Calculated properties

cubic AgSe3 [Im-3m] | GGA-PBEsol | formation energy 0.0 eV/atom
α-tin monoxide | LDA | formation energy -1.5 eV/atom [experiment: formation enthalpy = -67.7 kcal/mol (291 K)]
trigonal Mg3SSe2 [P3m1] | LDA (remark: doubtful: it includes the strain energy of another functional's geometry) | formation energy -1.3 eV/atom
TaNbN [P3m1] | GGA-PBEsol | formation energy -1.0 eV/atom
TaGe2 [P6222] | GGA-PBE | formation energy -0.2 eV/atom
CoPt2Ni2 [Imm2] | GGA-PBEsol | formation energy 0.0 eV/atom
B3PN2 [Cmc21] | MACE-MPA-0 (machine-learned potential) | formation energy -0.4 eV/atom
FeB-type titanium monosilicide [Pnma] | GGA-PBE | formation energy -0.8 eV/atom [experiment: formation enthalpy = -159 kJ/mol]